DFT results

| Formula | Space group | Method | Average volume per atom [Å3/atom] |
|---|---|---|---|
| Tl2FeCl5 | P4/mmm | r²SCAN+U+rVV10 | 28.1 |